Calculated properties

At the MACE-MPA-0 (machine-learned potential) level, Zr3Ni4Si2Ge2 [#8] shows a shear modulus (VRH average) of 96.21 GPa, an E_Hill of 240.8 GPa, a max. Γ phonon freq. (computed cell) of 377.7 cm⁻¹, a ΔE_mix vs. Immm Zr3Ni4Ge4 and Immm Zr3Ni4Si4 of 3.718 meV per atom, a VRH Poisson's ratio of 0.251 and a polycrystalline longitudinal elastic wave velocity v_l of 6.336 km/s. According to r2SCAN, gallium at the tin position in CsRbSnI6 [#216] (1-in-4 replacement) has a unit-cell parameter a of 11.70 angstrom, an average distance from the dopant site to its 6 nearest neighbors of 2.796 angstrom and a relative change in mean atomic volume of -2.032 %. At the HSE06+D3(BJ) level, BiI2Br [#1] shows a shear modulus (VRH average) of 7.45 GPa, an E_Hill of 19.04 GPa, a max. Γ phonon freq. (computed cell) of 155.5 cm⁻¹, a ΔE_mix vs. R-3 BiBr3 and R-3 BiI3 of 6.444 meV per atom and a VRH Poisson's ratio of 0.277. At the HSE06 level, the (101) surface of Sr2Sb2Te [I4/mmm] (16.6 Å film) (remark: doubtful: it includes the strain energy of another functional's geometry) shows a surface formation energy of 0.34 J/m². According to r2SCAN, copper at the chromium position in Cr2Mn3Al [#123] (1-in-8 replacement) (remark: doubtful: the cells may be in different spin or electronic states, so their differences needn't come from the stated change) has an average distance from the dopant site to its 8 nearest neighbors of 2.609 angstrom. According to PBEsol, neutral interstitial lithium in SrPdPO5 [#15] (32-atom supercell, referenced to the pure elements) has a formation energy E_f of -2.77 eV. At the r2SCAN+SOC level, a (0 1 0)-oriented surface of In2Al3PAs4 [#8] (d_slab = 4.1 Å) (remark: doubtful: it includes the strain energy of another functional's geometry) shows a surface formation energy of 0.61 J/m². At the LDA level, a (11-20)-oriented surface of NiAg2Al5 [#160] (d_slab = 7.1 Å) (remark: doubtful: it includes the strain energy of another functional's geometry) shows a surface formation energy of 1.37 J/m². According to MACE-MPA-0 (machine-learned potential), Mn2Rh3Ge [#164] has a wavenumber of the lowest-lying optical phonon at the Brillouin zone centre (negative if imaginary) of 109.7 cm⁻¹. According to r2SCAN, the (001) surface of Gd2CoAl4Ge2 [I4/mmm] (9.7 Å film) has a work function φ of 2.64 eV. According to MS-PBEl, the (11-20) surface of RuPt [R-3m] (5.4 Å film) has a work function φ of 4.88 eV. At the HSE06 level, a (1 1 0)-oriented surface of Mn4FeNi5 [#12] (d_slab = 7.7 Å) shows a work function φ of 3.79 eV.